DFT results

[DFT-r2SCAN] Mg2BN2(N3) (space group R-3m): E_f = -0.61 eV/atom